Calculated properties

| Crystal | Space group | Case | Theory | Result |
|---|---|---|---|---|
| tetragonal ZrAuAl₂ | P4/mmm | Li_Au defect, on 1 of 8 sublattice sites | DFT-r2SCAN | a 4.179 angstrom; lattice parameter c 3.982 angstrom; avg. dopant–NN distance (12 neighbors) 2.904 angstrom; relative change in mean atomic volume 0.003 % |
| rhombohedral PdNi₃GeSi₃ | R3 | - | DFT-r2SCAN | a 6.455 angstrom; lattice parameter c 8.202 angstrom |